Computed values

Task: estimate the HSE12s result for spinel nickel germanate (remark: without LO-TO splitting).
Answer: highest phonon wavenumber at q = 0 (without LO–TO splitting) 804 cm-1

Task: estimate the SevenNet-0 (machine-learned potential) result for Hf2Ti3N4 [P-3m1] (remark: without LO-TO splitting).
Answer: highest phonon wavenumber at q = 0 (without LO–TO splitting) 515 cm-1

Q: What does PET-OMAD-S (machine-learned potential) give for Ba4SbBiO [I4mm] (remark: without LO-TO splitting)?
A: The highest phonon wavenumber at q = 0 (without LO–TO splitting) is 250 cm-1.

Task: estimate the PET-OMAD-S (machine-learned potential) result for BaCu2InS4 [I-42m] (remark: without LO-TO splitting).
Answer: highest phonon wavenumber at q = 0 (without LO–TO splitting) 334 cm-1

Q: What does SG4 give for Cd2Hg2SeS2Te [Pm] (remark: without LO-TO splitting)?
A: The highest phonon wavenumber at q = 0 (without LO–TO splitting) is 263 cm-1.

Q: What does r²SCAN+D3(BJ) give for 1T-titanium disulfide (+2% [11-20] uniaxial strain) (remark: without LO-TO splitting)?
A: The highest phonon wavenumber at q = 0 (without LO–TO splitting) is 373 cm-1.

Q: What does GGA-PBEsol give for Sc4P3Se [Pm-3m] (remark: without LO-TO splitting)?
A: The highest phonon wavenumber at q = 0 (without LO–TO splitting) is 322 cm-1.

Task: estimate the GGA-PBEsol result for Sc2Mn2Ni3Rh [Fmmm] (remark: without LO-TO splitting).
Answer: highest phonon wavenumber at q = 0 (without LO–TO splitting) 298 cm-1

Q: What does GGA-PBEsol give for BaAg2 [P6/mmm] (remark: without LO-TO splitting)?
A: The highest phonon wavenumber at q = 0 (without LO–TO splitting) is 136 cm-1.

Q: What does GFN1-xTB (tight binding) give for Zr3S2Se4 [R3] (under 1 GPa) (remark: doubtful: it relaxed to a cell whose proportions differ from the given one's by over 8%; without LO-TO splitting)?
A: The highest phonon wavenumber at q = 0 (without LO–TO splitting) is 265 cm-1.

Task: estimate the HISS result for L12 Pt3Sn [Pm-3m] (remark: without LO-TO splitting).
Answer: highest phonon wavenumber at q = 0 (without LO–TO splitting) 181 cm-1

Q: What does r²SCAN give for half-Heusler ZrRhBi (-2% isotropic strain within the (001) plane) (remark: without LO-TO splitting)?
A: The highest phonon wavenumber at q = 0 (without LO–TO splitting) is 203 cm-1.

Q: What does GGA-PBEsol give for PdNiSn4 [P4/mmm] (remark: without LO-TO splitting)?
A: The highest phonon wavenumber at q = 0 (without LO–TO splitting) is 174 cm-1.

Q: What does MACE-MPA-0 (machine-learned potential) give for VPd [Pmma] (remark: without LO-TO splitting)?
A: The highest phonon wavenumber at q = 0 (without LO–TO splitting) is 198 cm-1.

Task: estimate the MACE-MPA-0 (machine-learned potential) result for Mg4Sb2O [I4/mmm] (remark: without LO-TO splitting).
Answer: highest phonon wavenumber at q = 0 (without LO–TO splitting) 316 cm-1

Q: What does rVV10 give for AuPS2 [Pm] (remark: without LO-TO splitting)?
A: The highest phonon wavenumber at q = 0 (without LO–TO splitting) is 553 cm-1.